[HSE06] PtPd₃Ag₂, (001) thin film, about 8 Å thick (on the ordered crystal's own axes): D(E) averaged from about 0.2 eV below to about 0.2 eV above EF = 0.601 states/eV per atom